Calculated properties

Task: estimate the r2SCAN+D3(BJ) result for a sheet of Pd2GeO6 [C2/m] (1 layer).
Answer: cleavage energy 0.39 J/m²

Q: What does optB88-vdW give for substitutional Ge on the As site in trigonal In2Ga2N3As [P3m1] (1 of 4 replaced)?
A: The density of states within about 0.4 eV of the Fermi level is 0.095 states/eV per atom.

Q: What does r2SCAN meta-GGA give for the hexagonal ScCoGe(10-10) surface [P-62m] (16.5 Å thick layer)?
A: The surface energy is 2.16 J/m².

Task: estimate the AM05 result for the neutral C interstitial in tetragonal Mg4IrCu [P4/mmm] (relative to the pure elements, supercell of 24 atoms) (remark: doubtful: it includes the strain energy of another functional's geometry).
Answer: formation energy 1.68 eV

Q: What does DFT (PBEsol) give for Nb substituting for Sc in ScRhAu2 [P4/mmm] (1 in 8)?
A: The substitution energy is 2.75 eV.

Task: estimate the HSE06 hybrid DFT result for the tetragonal aluminium monoxycarbide(110) surface [I-42d] (6.2 Å thick layer).
Answer: ionization energy 5.79 eV

Task: estimate the PBEsol+SOC result for the rock salt plutonium antimonide(001) surface (6.2 Å thick layer).
Answer: surface energy 0.75 J/m²

Q: What does r2SCAN meta-GGA give for substitutional Mg on the W site in tetragonal tungstia [P4/ncc] (1 of 8 replaced) (remark: doubtful: the cells may differ in a second way, such as a distortion that only some of them made, so their differences needn't come from the stated change)?
A: The lattice constant a is 5.482 Å, the lattice constant c is 7.525 Å, the mean distance from the doped site to its 5 nearest neighbours is 1.988 Å and the change in volume per atom is 4.430 %.